Computed values

[PET-MAD-S 1.6 (machine-learned potential)] CsRbPbBrI3 (space group Imm2) (remark: doubtful: the cell and its end members may not have kept one structure): energy relative to the composition-weighted average of Cs2PbBrI3 and Rb2PbBrI3 in their Immm forms = 0.411 meV/atom